Calculated properties

r²SCAN run on AgInS4Sb(101) [Imma], terminated by half a layer of Sb, with Ag beneath finished: workfunction = 5.26 eV
HSE06 run on GeTe4Zr [Cmc21], F(Te), 4a (0, 0.22, 0.42) (remark: further charges may be stable) finished: (0/1+) thermodynamic transition level above the valence band edge = 0.72 eV, (0/1+) thermodynamic transition level below the conduction band edge = 0.02 eV